Calculated properties

Crystal & Space group & System & Method & Remark & E$_b$ of interstitial B to the vacancy (no ZPE, E$_b$ > 0 for attraction) [eV] & Energy released when the vacancy captures an interstitial B atom (positive if exothermic, with r²SCAN zero-point correction) [eV] \\
\hline
tantalum hemicarbide & P-3m1 & V_Ta–B complex, B next to 1 C and 4 Ta & PBEsol on rescaled r2SCAN geometries & not checked against measurements & 1.21 & 1.26 \\
Ni2Al3 & P-3m1 & B trapped at a vacancy of Al, the lowest of the inequivalent Al sites, B next to 6 Ni and 6 Al & r2SCAN+rVV10 on rescaled r2SCAN geometries & not checked against measurements; the lowest interstitial has a host atom off its site, which may take a high barrier to reach; in the undisturbed crystal it would dissolve less, bind to vacancies more strongly and perhaps move faster & 2.86 & 2.87 \\
cobalt monosilicide & P2$_1$3 & V_Si–B complex, B next to 7 Co and 6 Si & r2SCAN+rVV10 on rescaled r2SCAN geometries & not checked against measurements & 4.19 & 4.26 \\
ditantalum nitride & P-31m & V_N–B complex, the lowest of the inequivalent N sites, B next to 6 Ta & PBEsol on rescaled r2SCAN geometries & not checked against measurements; the lowest interstitial has a host atom off its site, which may take a high barrier to reach; in the undisturbed crystal it would dissolve less, bind to vacancies more strongly and perhaps move faster & 2.09 & 2.09 \\